Calculated properties

When the gas-phase protolysis Pt(CH3)2CpI + HI → Pt(CH3)CpI2 + CH4 is calculated with ωB97X-D3(BJ), the reacting Pt-C bond length in reactant 1 is 2.05 angstrom, the Pt-C Mayer BO (reacting bond, reactant 1) is 0.93, the Pt Hirshfeld charge (first reactant) is 0.45 e, the bond distance d(H–I) (reactant 2, reacting bond) is 1.61 angstrom and the MBO of the reacting H–I bond in reactant 2 is 0.99.
When the gas-phase protolysis Pt(CH3)3Cp + HCOOH → Pt(HCOO)(CH3)3 + CpH is calculated with ωB97X-D3(BJ), the reacting Pt-C bond length in reactant 1 is 2.32 angstrom, the Pt-C Mayer BO (reacting bond, reactant 1) is 1.37, the Pt Hirshfeld charge (first reactant) is 0.49 e, the bond distance d(H–O) (reactant 2, reacting bond) is 0.97 angstrom and the MBO of the reacting H–O bond in reactant 2 is 0.95.
When the gas-phase protolysis Pt(CH3)3Cp + HBr → Pt(CH3)2CpBr + CH4 is calculated with ωB97X-D3(BJ), the reacting Pt-C bond length in reactant 1 is 2.05 angstrom, the Pt-C Mayer BO (reacting bond, reactant 1) is 0.94, the Pt Hirshfeld charge (first reactant) is 0.49 e, the bond distance d(H–Br) (reactant 2, reacting bond) is 1.42 angstrom and the MBO of the reacting H–Br bond in reactant 2 is 0.99.
When the transition state of the gas-phase ligand exchange PtH(MeCp)(CH3)2 + AlH3 → PtH2(MeCp)(CH3) + AlH2(CH3) (reaction step 2 of 2 on the singlet potential energy surface) is calculated with ωB97X-D3(BJ), the r(Pt–C) of the scissile bond is 2.65 angstrom, the MBO of the Pt–C bond that breaks in the reaction is 0.18, the r(Al–H) of the scissile bond is 1.87 angstrom, the MBO of the Al–H bond that breaks in the reaction is 0.30, the Pt-H internuclear distance for the bond formed in going from reactants to products is 1.62 angstrom and the bond order (Mayer) of the Pt–H bond formed on going from reactants to products is 0.56.